{"compound": "isolated neutral Ca–Br diatomic system", "system": "lowest state found, classical two-body scattering using the repulsive portion of V(R), COM collision energy", "method": "scalar-relativistic LDA", "remark": "not checked against measurements", "momentum-transfer cross section (at 100 eV) [Å²]": 4.15, "momentum-transfer cross section (at 300 eV) [Å²]": 2.43, "momentum-transfer cross section (at 1000 eV) [Å²]": 1.18, "momentum-transfer cross section (at 3000 eV) [Å²]": 0.576}
{"compound": "amorphous In-Ga-Zn oxide (In:Ga:Zn = 2:1:1)", "system": "In atom (bonded to 6 O at 2.10 to 2.50 Å), defect-free, quenched sample 7", "method": "DFT (r2SCAN)", "remark": "such values missed their lab check, which had only other elements; a learned potential made the glass", "quadrupole coupling C_Q of ¹¹⁵In [MHz]": 256, "field-gradient asymmetry η": 0.40}